LDA predicts that Ba3Sr2SnS6 (space group C2) (remark: doubtful: it includes the strain energy of another functional's geometry) has an enthalpy of formation of -1.92 eV/atom.
PET-MAD-S 1.6+D3(BJ) (machine-learned potential) predicts that Ta$_3$Nb$_3$As$_3$Sb$_2$P (space group C2) (-1.5% isotropic strain within the (001) plane) has a cell volume per atom of 17.7 Å³ per atom.
TASK predicts that Na$_2$HfBrI$_5$ (space group I4mm) (remark: doubtful) has a conduction-band effective mass of 1.41 m0.
r2SCAN predicts that Sc$_3$TiBi$_2$P$_2$ (space group P3m1) has a density of 6.396 g/cm³, an average nearest-neighbor distance of 2.684 angstrom, an a of 3.812 angstrom, a lattice parameter c of 13.67 angstrom and a mean distance between the scandium site and the 3 closest atoms of 2.622 angstrom.
r²SCAN+D3(BJ) gives In$_2$Ga$_6$Se$_7$S (space group P3m1) (-0.5% isotropic strain within the (0001) plane) a cell volume per atom of 25.2 Å³ per atom.
r2SCAN gives CsBrF$_2$ (space group R$\bar{3}$m) (+1.5% isotropic strain within the (0001) plane) a static ε$_r$ of 7.0.
r2SCAN gives CuPd (space group P$\bar{6}$m2) a Debye temperature Θ$_D$ from the average sound velocity of 324.1 K.
r²SCAN+D3(BJ) gives Ga4As3P (space group P-43m) a mixing energy relative to GaP and GaAs in the F$\bar{4}$3m structure of 5.035 meV atom⁻¹.